Calculated properties

Crystal	Symmetry	System	Theory	Remark	Result
La6SbTe3S2	C2/m	P substituting for S, 1 in 6	PBEsol	-	density of states within about 0.4 eV of the Fermi energy 0.527 states/eV per atom
triclinic SrAg₈Ga₄	P1̄, triclinic	Li-on-Ag substitution (10-fold site), substituted fraction x = 1/16	HSE06	-	density of states within about 0.4 eV of the Fermi energy 0.263 states/eV per atom
hexagonal Bi₃Se₃O	P6₃/m, hexagonal	-	HSE06	doubtful	density of states within about 0.4 eV of the Fermi energy 0.270 states/eV per atom
CaCuO2	P4/mmm	-	r²SCAN	-	density of states within about 0.4 eV of the Fermi energy 0.176 states/eV per atom
Ti5Cu2Al3	P-1	-	rev-vdW-DF2	-	density of states within about 0.4 eV of the Fermi energy 0.921 states/eV per atom
cubic CaMgYZn	F4̄3m, cubic	Cu-on-Zn substitution, substituted fraction x = 1/8	r²SCAN	-	density of states within about 0.4 eV of the Fermi energy 0.667 states/eV per atom
triclinic LaRhAl₁₁	P1̄, triclinic	neutral Rh self-interstitial, 26-atom host supercell	HSE12s	-	density of states within about 0.4 eV of the Fermi energy 0.315 states/eV per atom
tetragonal MgLa₂Y	P4mm, tetragonal	-	r²SCAN	-	density of states within about 0.4 eV of the Fermi energy 1.248 states/eV per atom
Ca3Mg2Ag	P4/mmm	-	HSE06	-	density of states within about 0.4 eV of the Fermi energy 0.644 states/eV per atom
Hf2NbWC4	P-1	Mo substituting for Nb, 1 in 4	PBEsol	-	density of states within about 0.4 eV of the Fermi energy 0.299 states/eV per atom
monoclinic Ba₂Pt₂Au₂BiAsSb₂	Pm, monoclinic	-	r²SCAN	-	density of states within about 0.4 eV of the Fermi energy 0.331 states/eV per atom; E_mix (ref. BaPtAuBiSb and BaPtAuAsSb, both P21/m) 8.837 meV/atom
cubic UNi₄Zn	F4̄3m, cubic	In-on-Zn substitution, substituted fraction x = 1/4	MS-PBEl	-	density of states within about 0.4 eV of the Fermi energy 1.507 states/eV per atom